Calculated properties

r2SCAN+D3(BJ) run on rhombohedral ordered Ga0.75Al0.25P0.75Sb0.25 (space group R3m, rhombohedral) finished: calculated bandgap energy = 0.83 eV